First-principles data

## GaGeMn [P4/nmm, #129]
r2SCAN+rVV10 results
E_f: -0.14 eV atom⁻¹

## Mo24AgSi7 [Im-3]
r2SCAN meta-GGA results
E_f: -0.24 eV atom⁻¹

## Ga3GeK [I4mm, #107]
r2SCAN+rVV10 results
E_f: -0.20 eV atom⁻¹

## GaLuPd [Pnma, #62]
r2SCAN meta-GGA results
E_f: -0.92 eV atom⁻¹

## NaAg7B24O40 [P1]
r2SCANh results
E_f: -2.25 eV atom⁻¹

## Zr5Sn3O [P63/mcm]
r2SCAN+rVV10 results
E_f: -1.19 eV atom⁻¹

## In2OY4 [I4/mmm, #139]
r2SCAN meta-GGA results
E_f: -1.30 eV atom⁻¹

## Mg2Ag6In [P42/mnm]
r2SCAN meta-GGA results
E_f: -0.12 eV atom⁻¹

## Na3NbO4 [C2/m]
r2SCAN+rVV10 results
E_f: -2.47 eV atom⁻¹

## Ag2HgO4Si [Fmm2, #42]
r2SCAN meta-GGA results
E_f: -1.22 eV atom⁻¹

## Nb2Te6Zr [C2/m, #12]
rev-vdW-DF2 results
E_f: -0.56 eV atom⁻¹

## Bi2O2(TeO3) [Aem2]
r2SCAN+D4 results
E_f: -1.32 eV atom⁻¹